DFT results

With DFT (PBEsol), we obtain for cubic Ru in No. 225 (in shear on (001) along [110], other stresses relaxed) (remark: the same calculation in r2SCAN missed its lab check; in r2SCAN an instability sets in before the peak) an ideal shear strength (ISS) taken as the first peak in true stress of 38.0 GPa.

With DFT (r2SCAN), we obtain for a boron–copper defect pair (B(Ga)–Cu(Ga)) in ZB GaAs (charge -2) a QTAIM charge of a single As atom 4.1 Å away from the defect centre of -0.59 e, a QTAIM charge of a single Ga atom 4.4 Å away from the defect centre of 0.65 e, an average Bader charge of 2 Ga atoms 4.5 Å from the defect center of 0.65 e, an average Bader charge of 2 Ga atoms 5.2 Å from the defect center of 0.65 e and an average Bader charge of 2 Ga atoms 5.3 Å from the defect center of 0.65 e.

Calculations on a hafnium–lithium defect pair (Hf(In)–Li(Zn)) in monoclinic ZnGaInO4 in No. 10 (Ga and Zn ordered in rows, charge +1, spin 1/2, on the In site with 6 O at a mean 2.19 Å, about C1 symmetry, nucleus: O with 2 Ga at 1.91 to 2.11 Å and 2 Zn at 1.98 to 2.02 Å, 2.67 Å from the atom with the most spin) with r²SCAN on HSE06 geometries yield a ¹⁷O NQCC of -2.17 MHz and a net unpaired spin inside the atomic Voronoi polyhedron of 0.046 electrons.

With PBEsol on rescaled r²SCAN geometries, we obtain for an interstitial boron atom in hexagonal AlTi2N in No. 194 (most stable site, B next to 3 Al and 6 Ti, B taken from α-rhombohedral B) (remark: not checked against measurements) a solution energy E_sol excluding zero-point energy of 1.01 eV.

Calculations on a (Ga2Al)≡N• dangling bond near the SiO2/polar Al0.25Ga0.75N interfaces (0.8 Å into the Al0.25Ga0.75N from interface 2, the N face, (000-1), of Al0.25Ga0.75N against SiO2, total charge 0, reaction: N-H → bare N + H on a nearby anion) with hybrid DFT (HSE06) (remark: one path at one site in one model; not checked against measurements) yield a forward reaction barrier of 1.40 eV, an activation energy of the reverse reaction of 0.19 eV and a reaction energy of 1.21 eV.

Calculations on Cl diffusion along the Σ5 (210)[001] symmetric tilt grain boundary in fcc Au with DFT (r2SCAN) (remark: this method missed its lab check; may depend on the cell's width) yield an Ea along [1-20], with any defect formation energy included of 0.77 eV, a minimum activation energy over directions, referenced to bulk diffusion of -0.08 eV and an activation enthalpy of s·δ·Dgb relative to volume diffusion, lowest-energy direction of -0.76 eV.

Calculations on the reaction S(O)2(OH)(OOH) + GeH(OH)(SiH3)2 → H2SO4 + GeH(OH)(SiH3)(OSiH3) in aqueous solution (undissociated molecules at 1 mol/L in pure water, no explicit solvent) with PBE0-D3(BJ)/SMD//B3LYP-D4 (remark: checked against only a few measurements) yield a ΔG_rxn at 25 °C of -447.3 kJ mol⁻¹.

Calculations on the etch step CF4(g) → CF3 (near the surface, with no covalent bond to it) + F (on 1 Ga) (CF4 breaking its C-F bond) on clean GaP(110) slab (1.25 nm² cell) with RPBE//r²SCAN+rVV10 (remark: not checked against measurements; a spin crossing wasn't calculated) yield an energy barrier from the adsorbed state of 1.97 eV, a saddle-point energy relative to the separated reactants of 2.14 eV and an effective activation energy Ea,eff (largest uphill climb from any state to a later one) of 2.15 eV.

Calculations on an O atom (bonded to 2 Ga and 1 Zn; 3.65 Å from the defect) at interstitial H (charge +1; as a hydroxyl; nearest metals Zn at 2.3 Å, Ga at 2.6 Å, In at 2.6 Å, In at 2.7 Å and Ga at 2.9 Å) in amorphous oxide with a metal composition of In:Ga:Zn = 2:3:1 with LAK on r²SCAN geometries (remark: such values missed their lab check; a learned potential made the glass; the sign means little, as η is near 1) yield a ¹⁷O C_Q of 4.15 MHz.

With DFT (r2SCAN), we obtain for interstitial P in AuAl2 in Fm-3m (most stable site, P takes a site of Au and pushes that atom out, P next to 8 Al, host Au displaced off the lattice sites, P taken from P2 gas) (remark: not checked against measurements; the lowest interstitial has a host atom off its site, which may take a high barrier to reach; in the undisturbed crystal it would dissolve less, bind to vacancies more strongly and perhaps move faster) a solution energy E_sol excluding zero-point energy of 0.78 eV and a solution energy E_sol including zero-point energy of 0.79 eV.

With transition-state theory with Eckart tunneling on PW6B95-D3(BJ)//ωB97X-D3(BJ), we obtain for the gas-phase ligand exchange Nb(N(CH3)2)5 + Al(CH3)3 → Nb(N(CH3)2)4(CH3) + Al(N(CH3)2)(CH3)2 (remark: not checked against measurements; overstated, as the saddle lies below the reactants) a decadic logarithm of the reaction rate constant in cm³ per molecule per second at 100 °C in the high-pressure limit of -14.0, a decadic logarithm of the reaction rate constant in cm³ per molecule per second at 200 °C in the high-pressure limit of -14.8, a decadic logarithm of the reaction rate constant in cm³ per molecule per second at 300 °C in the high-pressure limit of -15.2 and a decadic logarithm of the reaction rate constant in cm³ per molecule per second at 400 °C in the high-pressure limit of -15.5.

With HSE06 on r²SCAN geometries, we obtain for a Zn atom (bonded to 4 O; 3.94 Å from the defect) at an O vacancy (charge 0; the missing O was bonded to 1 In, 1 Ga and 2 Zn; nearest metals Zn at 1.6 Å, Zn at 1.6 Å, In at 2.0 Å, Ga at 2.3 Å and Zn at 3.3 Å) in amorphous oxide with a metal composition of In:Ga:Zn = 2:1:3 (remark: such values missed their lab check; a learned potential made the glass) a ⁶⁷Zn NQCC (C_Q) of 21.8 MHz.

With ωB97M-V//ωB97X-D3(BJ), we obtain for the gas-phase reaction Hf(OH)3I + H2O → Hf(OH)4 + HI an Eckart transmission coefficient for the highest-energy transition state at 100 °C of 1, an Eckart transmission coefficient for the highest-energy transition state at 200 °C of 1, an Eckart transmission coefficient for the highest-energy transition state at 300 °C of 1 and an Eckart transmission coefficient for the highest-energy transition state at 400 °C of 1.

Calculations on the band of the rock of CH3 bonded to Si (mixed with the antisymmetric Si-C stretch of CH3 bonded to Si; motion of the slab's own bonds; the 3rd highest in wavenumber of 3 such; 2 modes per cell) at the reacting site before the step O-SiMe3* + SiH2Cl2 → O-SiH2Cl* + SiMe3Cl (earlier: SiMe3(NMe2) binds at O-H and loses NMe2 as HNMe2) on OH-terminated α-cristobalite SiO2(101) with 4.9 single Si-OH groups per nm² (1.6 nm² cell) with r²SCAN+rVV10 (remark: less sure, as it couples to atoms that were held) yield a proportion of the band due to the named motion of 51 %.

With DFT (r2SCAN), we obtain for Cd-substituted GaP (F-43m, Ga-site dopant fraction 6.25%, dopant concentration 1.5×10²¹ cm⁻³) (periodic array of neutral dopants, at the undoped r2SCAN lattice, no spin-orbit coupling) (remark: not checked against measurements) a distance of the Fermi level below the top of the valence band when as many holes are added to the undoped host's rigid bands of 0.335 eV and a rigid-band density of states at the Fermi level of the undoped host at the same hole concentration of 7.3e+21 per eV per cm³.

Calculations on a surface Hf atom (bonded to 6 O; 0.8 Å below the adsorbate-free surface's top heavy atom) beside intact adsorbed C2H4 on bare (001) surface of monoclinic HfO2 (coverage 0.95 per nm²) with r²SCAN ΔSCF on r²SCAN+rVV10 geometries (remark: its lab check passed, but had no case like this; the surface is metastable, as it has a lower form; a bond of the surface opens; less sure for a transition metal in a compound) yield a ΔBE(Hf 4f7/2) vs. the substrate peak of 0.05 eV, an initial-state contribution to the substrate-referenced hafnium 4f7/2 binding-energy shift of -0.10 eV and a final-state contribution to the Hf 4f7/2 core-level shift relative to the substrate peak of 0.15 eV.

With DFT (r2SCAN), we obtain for a recoiling Al atom in AlF3 (α-AlF3 structure, bonded to 6 F, 176-atom cell at 0 K, kicked about 3° off [10-10], 40° from pointing at a bonded neighbour, on a line that passes 1.1 Å from the F atom 1.4 Å ahead, one trajectory after a recoil of 81 eV) (remark: not checked against measurements) a trajectory maximum of E_pot − E_pot(perfect crystal) of 50.32 eV.

Calculations on the recoil ejection of GeHSiF3 from the surface of (100) face of Si0.5Ge0.5, 2×1 reconstructed and covered with one hydrogen per dimer atom, after gaining 3.3 HF units per square nanometer (kick along the outward normal to the group GeHSiF3 as a whole, which has 2 Ge-Ge bonds to the surface and whose Ge lies 3.13 Å below the highest atom, 1.22 nm² cell at 0 K) with DFT (r2SCAN) (remark: not checked against measurements) yield a single-point removal energy of neutral GeHSiF3 with no geometry optimization of 4.27 eV.

With transition-state theory on r²SCAN+rVV10, we obtain for the reaction O-H* + HfCl4 → O-HfCl3* + HCl (first ligand exchange) on Si(111), with one OH on each top Si atom (1.15 nm² cell) (remark: this method missed its lab check on barriers) a log10[k(100 °C)/s⁻¹], starting from the adsorbed state of 8.5, a log10[k(200 °C)/s⁻¹], starting from the adsorbed state of 9.3, a log10[k(300 °C)/s⁻¹], starting from the adsorbed state of 9.8 and a log10[k(400 °C)/s⁻¹], starting from the adsorbed state of 10.1.

Calculations on gaseous Cr(C6H6)(CO)2 (name: (benzene)dicarbonylchromium) with r²SCAN-D4//ωB97X-D3(BJ) (remark: not checked against measurements) yield a vertical detachment energy of the anion of 1.51 eV.

With harmonic transition-state theory on optB88-vdW//rev-vdW-DF2, we obtain for the reaction Rh(EtCp)(chd)* → Rh(cyclo[CH2CHCHCHCHCH])(EtCp)* + H* on Rh(211) precovered with 1.1 (EtCp) per nm² (1.78 nm² cell, chd: 1,3-cyclohexadiene) (remark: the same calculation in rev-vdW-DF2 missed its lab check on clean surfaces' barriers; an adsorbate's ring lies on the surface, and has nearly left its metal; may be too fast, as any rise to the separated fragments isn't counted) a lg(k_fwd/s⁻¹) at 200 °C of 7.8, a lg(k_fwd/s⁻¹) at 300 °C of 8.8 and a lg(k_fwd/s⁻¹) at 400 °C of 9.6.

Calculations on the reaction AlCl3(g) → AlCl2* + Cl* (dissociative adsorption; AlCl2 goes to the N rest atom and Cl to the Al adatom) at an adatom and the nearest rest atom (bare Al and bare N) on clean AlN(000-1)-(2×2) surface with Al adatoms (1.00 nm² cell) with r²SCAN+rVV10 (remark: so low a frequency is only rough) yield a lower bound on the imaginary barrier frequency ω‡ of 147 cm-1.

Calculations on the gas-phase reaction SiH2Cl2 + HBr → SiHBrCl2 + H2 with ωB97X-D3(BJ) yield a reacting Si-H bond length in reactant 1 of 1.47 Å, a Mayer bond order of the first reactant's reacting silicon–hydrogen bond of 0.94, a first reactant's Hirshfeld charge on silicon of 0.35 e, a length of the hydrogen–bromine bond that reacts in the second reactant of 1.42 Å and a Mayer bond order of the reacting H-Br bond in the second reactant of 0.99.

Calculations on an O atom (bonded to 1 Ga and 2 Zn; 3.68 Å from the defect) at an O vacancy (charge +2; the missing O was bonded to 1 Ga and 3 Zn; nearest metals Zn at 2.0 Å, Zn at 2.4 Å, Zn at 2.6 Å, Ga at 2.6 Å and Zn at 3.0 Å) in amorphous Ga-Zn mixed oxide with a molar Ga-to-Zn ratio of 1:5 with DFT (r2SCAN) (remark: such values missed their lab check; a learned potential made the glass) yield a ¹⁷O C_Q of 3.34 MHz and an asymmetry parameter of the nuclear quadrupole interaction of 0.58.

With r²SCAN+rVV10, we obtain for Ho-doped tetragonal (P42/nmc) ZrO2 with Ho on 6.25% of cation sites and compensating vacancies on 1.56% of O sites (stress-free, one quasi-random Zr30Ho2O63 cell) (remark: this method missed its lab check) a mean static k value at fixed strain of 41.0, a lowest principal low-frequency permittivity at constant strain, electronic plus ionic of 20.8, an intermediate principal low-frequency dielectric constant at constant strain, ionic plus electronic of 50.7 and a largest principal static dielectric constant at fixed strain of 51.6.

Calculations on an interstitial platinum atom in luzonite AlGa3As4 in No. 215 (an ordered alloy, in the growth that favours it most, with chemical potentials relative to the elements of -1.24 eV for Pt) with r²SCAN with HSE06 band edges (remark: a lower state may be missing; an unsure finite-size correction; not checked against measurements) yield a formation energy in the +3 charge state with the Fermi level at the valence band maximum of 3.64 eV.

With DFT (PBEsol), we obtain for the clean W-terminated WC(0001) surface with an adsorbed Re_5 cluster (lowest form found, unreacted with the surface) (remark: the same calculation in r2SCAN+rVV10 missed its lab check) an average adatom–adatom binding energy per atom of the cluster, isolated-adatom reference (positive = attractive) of 0.49 eV, a detachment energy of one atom to an isolated adatom of 0.81 eV, a formation energy per metal atom (reference: bulk metal) of 1.22 eV, an energy released per atom on forming the adsorbed cluster from free gas-phase atoms (positive if exothermic) of 7.56 eV and a fragmentation energy into adsorbed clusters of 3 and 2 atoms of 1.82 eV.

With r²SCAN on r²SCAN+rVV10 geometries, we obtain for a C atom (in C2H6N; bonded to 3 H and N; C-N 1.45 Å) of the adsorbed product of the step Hf(NMe2)3* → Hf(NMe2)2* + NMe2* (earlier: Hf(NMe2)4 dissociates at its bond to NMe2) on bare TiN(100) (coverage 0.86 per nm²) (remark: the program warned about the relaxation's electronic state; the product may have lower forms) a Bader charge on C in the ground state of 0.50 e.

With hybrid DFT (HSE06), we obtain for Cu substituting for In, with H added, near the a-HfO2/a-In2O3 interface (3.2 Å into the amorphous In2O3 from interface 1) (remark: one site in one model; a metastable level; the glass itself may hold the carrier; includes a wider rearrangement of the stack; its depth differs with its charge; not checked against measurements) a (+2/+1) charge transition level above the VBM of amorphous In2O3 of 1.18 eV.

Calculations on inward migration of atomic hydrogen at the (111) surface of molybdenum (1.9 H atoms/nm², from its most stable site on the surface to that up to 2.15 Å deep, no tunneling) with rev-vdW-DF2 + harmonic transition-state theory (remark: this method missed its lab check; run without spin, though it may be magnetic) yield a log10 of the rate coefficient in 1/s at 200 °C of -3.4, a log10 of the rate coefficient in 1/s at 300 °C of -0.6 and a log10 of the rate coefficient in 1/s at 400 °C of 1.4.

With harmonic transition-state theory on optB88-vdW//rev-vdW-DF2, we obtain for the N(CH3)2 detachment step on Al–Ru-terminated RuAl(110) (AlCp(N(CH3)2)2* → AlCp(N(CH3)2)* + N(CH3)2*) (remark: the same calculation in rev-vdW-DF2 missed its lab check on barriers; an adsorbate's ring lies on the surface, and has nearly left its metal) a lg(k_fwd/s⁻¹) at 200 °C of 0.6, a lg(k_fwd/s⁻¹) at 300 °C of 2.8, a lg(k_fwd/s⁻¹) at 400 °C of 4.4 and a log10 of the reverse rate constant in s⁻¹ at 300 °C, per site at unit coverages of 6.8.

With LAK with a full core hole on r²SCAN geometries, we obtain for an O atom (of a hydroxyl; neighbours Ga at 1.83 Å (which has 4 O), Ga at 1.94 Å (4 O); H at 1.006 Å; 1.01 Å from the defect) at interstitial H (charge +1; as a hydroxyl; nearest metals Ga at 2.3 Å, Ga at 2.4 Å, Ga at 2.4 Å, Ga at 2.5 Å and Ga at 2.9 Å) in Ga2O3 in the amorphous state (remark: such values missed their lab check; a learned potential made the glass) an O K-edge NEXAFS onset shift referenced to the same atom without the defect of 2.37 eV and an O K-edge absorption centroid shift relative to the same atom without the defect of 1.32 eV.